Computed values

NaAsNF [R3m] was studied in PET-MAD-S 1.6 (machine-learned potential), where its incompressibility equals 70 GPa.
Within GFN1-xTB (tight binding), SnGe2Si7 [R3m] is found to have an incompressibility of 77 GPa.